Simulation summary

- Sr4Y4Mn2Fe3Zr3O24 [Cc], pair: Fe Mn: a learned potential, in random cells that it relaxed and DFT didn't MLFF-predicted energy of ordering for MLFF-relaxed structures not relaxed in DFT 0.0 meV/atom